Calculated properties

* (NH2 + H)/AlN(10-10) at full coverage (one NH2 atop each surface Al, one H atop each surface N), band of the Al-N stretch of NH2 bonded to Al (2 modes per cell) at the reacting site after the step N-H* + Hf(NMe2)4 → N-Hf(NMe2)3* + HNMe2, 0.9 nm² surface cell: r2SCAN+rVV10 (remark: not checked against measurements; noisy force constants; the product may have lower forms) surface-normal component of the infrared intensity per cell 25 km/mol
* α-cristobalite SiO2(101) with 4.9 single silanols per nm², surface O atom (bonded to Si, and to Ge of the adsorbate; 0.1 Å above the adsorbate-free surface's top heavy atom) beside the adsorbed product of the step O-Ge(OMe)3* + Sb(SiMe3)3 → O-Ge(OMe)2(Sb(SiMe3)2)* + SiMe3(OMe) (earlier: Ge(OMe)4 binds at O-H and loses OMe as MeOH), coverage 0.61 per nm²: r2SCAN ΔSCF on r2SCAN+rVV10 geometries (remark: its lab check passed, but had no case like this; the product may have lower forms; less sure, as electrons probably drifted into a level that the hole pulls down) E_B(O 1s) (adsorbate-free surface E_vac = 0, calibrated to one experimental line) 537.21 eV, O 1s BE shift from the substrate signal -0.76 eV, O 1s core-level shift from the substrate line (final-state part only) -0.73 eV
* monoclinic ordered In0.125Al0.875N [Cm], B_N, alloy with ordered site occupancy, 2a crystallographic site with 4 adjacent aluminum atoms, 1.94 Å away on average: DD-RSH-CAM B–N nearest-neighbour bond length for charge +6 1.46 Å, off-center distance of the B dopant, charge state +6 2.29 Å
* pristine surface of amorphous HfO2, Si atom (in C3H9Si; bonded to 3 C, and to O of the surface) of reacted SiMe3Cl (split into C3H9Si (on O) and Cl (on Hf)), coverage 0.84 × 10¹⁴ cm⁻²: HSE06 ΔSCF on r2SCAN+rVV10 geometries (remark: not checked against measurements; one small patch, and a learned potential made the glass; other products may be lower) Si 2p3/2 CLS (ref.: Si bonded to 3 C and 1 Cl in gas-phase TMSCl) -0.95 eV
* clean Pt(111), O atom (in CH2O; bonded to C, and to 2 Pt of the surface) of the adsorbed product of the step OMe* → H2C=O* + H* (earlier: OMe is adsorbed alone), coverage 0.94 × 10¹⁴ cm⁻²: r2SCAN ΔSCF on r2SCAN+rVV10 geometries (remark: the program warned about the relaxation's electronic state; the product may have lower forms) binding energy of the O 1s photoemission line (zero at the Fermi level, calibrated using one measured line) 530.24 eV
* low-density a-InGaZnO4 (ρ = 5.24 g/cm³), O atom (neighbours Ga at 1.89 Å (which has 4 O), In at 2.25 Å (5 O), In at 2.29 Å (5 O), In at 2.36 Å (5 O); 2.66 Å from the defect) at an O vacancy (charge +2; the missing O was bonded to 1 In, 1 Ga and 1 Zn; nearest metals In at 2.2 Å, Zn at 2.7 Å, Ga at 2.8 Å, Zn at 3.0 Å and Zn at 3.2 Å), smeared by 1 eV, energy axis anchored to the peak position measured for ZnO: r2SCAN with a full core hole (remark: not checked against measurements; a learned potential made the glass) oxygen K-edge photoabsorption cross section at peak 1 of 4 0.97 Mb, cross section at the 2nd of 4 maxima in the O K-edge NEXAFS 0.69 Mb, σ_abs at the 3rd of 4 O K-edge peaks 0.73 Mb, O K-edge XAS peak cross-section (peak 4 of 4) 0.44 Mb
* the gas-phase ligand exchange Si(CH3)4 + GeH4 → SiH(CH3)3 + GeH3CH3: PBE0-D3(BJ)//ωB97X-D3(BJ) (remark: not checked against measurements) H(products) − H(reactants) at 298 K 18.8 kJ mol⁻¹
* cubic BAs [F-43m], P_i diffusion, path: the lowest for long-range travel, charge +1: GGA-PBEsol (remark: a rival form or path lies close; not checked against measurements) lowest principal value of the elastic dipole difference, saddle point minus orientation-averaged ground state (positive = expansive) -15.5 eV, middle eigenvalue of ΔP = P_saddle − ⟨P_ground state⟩, with ⟨ ⟩ the average over orientations (positive for lattice expansion) -6.8 eV, largest principal value of the saddle-point elastic dipole tensor relative to the orientationally averaged ground-state dipole tensor (positive for lattice expansion) 8.5 eV
* MgZn3Se4 [P-43m], Na on Mg's site, an ordered alloy, with the pure elements as reservoirs: HSE (remark: a lower state may be missing; not checked against measurements) formation energy ΔE_f with the Fermi level at the center of the bandgap 1.66 eV, defect charge state q (E_F at midgap) -1 e, charge-state +1 formation energy (E_F at the VB maximum) 2.52 eV, charge-state -1 formation energy (E_F at the VB maximum) 2.98 eV
* a-In-Zn-O (cation ratio In:Zn = 5:1), O atom (bonded to 2 In and 2 Zn; 3.59 Å from the defect) at an O vacancy (charge +2; the missing O was bonded to 3 In and 1 Zn; nearest metals In at 2.2 Å, In at 2.3 Å, Zn at 2.7 Å, In at 2.7 Å and In at 3.4 Å): LAK on r2SCAN geometries (remark: such values missed their lab check; a learned potential made the glass) ¹⁷O quadrupolar coupling constant C_Q 1.15 MHz
* gas-phase dissociative ionization e⁻ + Pt(C2Me2)(CO)2 → Pt(CO)2⁺ + MeC≡CMe + 2 e⁻, C2Me2: 2-butyne: B2GP-PLYP-D3(BJ)//ωB97X-D3(BJ) (remark: not checked against measurements) thermodynamic energy threshold E_thr at 0 K 10.48 eV
* gas-phase ligand exchange ScCp2Cl + AlCl3 → ScCpCl2 + AlCpCl2: collision-limit rate theory on PW6B95-D3(BJ)//ωB97X-D3(BJ) (remark: not checked against measurements; no saddle was found, and the real rate may be far lower; the pair may be trapped as a complex) upper bound on log10(k_∞/cm³ molecule⁻¹ s⁻¹) at 100 °C -14.5, upper bound on log10(k_∞/cm³ molecule⁻¹ s⁻¹) at 200 °C -13.1, upper bound on log10(k_∞/cm³ molecule⁻¹ s⁻¹) at 300 °C -12.2, upper bound on log10(k_∞/cm³ molecule⁻¹ s⁻¹) at 400 °C -11.5
* threefold-coordinated Si with back bonds to one Ge, one O and one Si near the interface of HfO2/SiO2 on Si-strained Si0.5Ge0.5(001), 0.4 Å into the Si0.5Ge0.5 from interface 4, the lower (001) face of Si0.5Ge0.5 against SiO2, total charge +1, reaction: Si-H → bare Si + H in a nearby bond: HISS + transition-state theory with a kT/h prefactor (remark: one path at one site in one model; the same calculation in HSE06 missed its lab check) zero-point-corrected log10 of the reverse reaction rate in s⁻¹ at 125 °C 0.6, zero-point-corrected log10 of the reverse reaction rate in s⁻¹ at 400 °C 5.9
* amorphous 10:1:1 indium-gallium-zinc oxide, O atom (bonded to 3 In; 2.85 Å from the defect) at an O vacancy with one H 2.1 Å away (charge -1; as H on metal; the missing O was bonded to 3 In and 1 Zn; the metals nearest to the vacant site are In at 1.6 Å, In at 1.8 Å, Zn at 2.4 Å, In at 2.8 Å and In at 3.5 Å): r²SCAN (remark: such values missed their lab check; a learned potential made the glass; it may ionize in a larger cell; metals trap two of the electrons, and in HSE06 such forms are almost never as stable as charge +1) ¹⁷O quadrupolar coupling constant C_Q 2.77 MHz, EFG tensor asymmetry 0.16
* InMe3 adsorbed on fluorinated hexagonal La2O3(0001), with 15.0 F per nm², adsorbed as the whole molecule, 0.83 per square nanometre: r2SCAN+rVV10 (remark: one of several forms of this termination; the surface is metastable, as it has a lower form) surface deformation energy 0.10 eV, ΔE_def of the adsorbate 0.06 eV, adsorbate-surface interaction energy E_int at the adsorbed geometry -1.26 eV, non-local van der Waals contribution to the adsorption energy -0.34 eV
* a-In-Ga-O (cation ratio In:Ga = 2:1), O atom (of those within 4 Å) whose 1s level changes most at an O vacancy (charge +2): r²SCAN (remark: such values missed their lab check; a learned potential made the glass; some sites aren't minima in HSE06; some sites include a lasting rearrangement of the glass) ¹⁷O quadrupole coupling constant magnitude C_Q averaged over the 5 sites where the ¹⁷O bonds to 3 In 5.26 MHz, site-averaged magnitude of C_Q for ¹⁷O coordinated to 3 In and 1 Ga (6 sites) 3.24 MHz, site-averaged magnitude of C_Q for ¹⁷O coordinated to 1 In and 2 Ga (4 sites) 5.68 MHz